CF2C(O)O adsorbed on Ir(111) already carrying 5.8 O adatoms per square nanometre (simulation cell of 1.03 nm² in the surface plane) was studied in rev-vdW-DF2, where its shortest interfacial O–Ir bond, adsorbate O to surface Ir equals 2.12 Å, its shortest interfacial C–Ir bond, adsorbate C to surface Ir equals 2.13 Å, its maximum O-C bond length within the adsorbate equals 1.29 Å, its r(C–C) within the adsorbate equals 1.52 Å and its C–F bond length in the adsorbate equals 1.36 Å.
MeOH adsorbed on bare IrO2(110) (coverage 0.83 per nm², intact) was studied in rev-vdW-DF2 (remark: the thin slab distorts), where its closest bonding distance of adsorbate O to surface Ir equals 2.09 Å.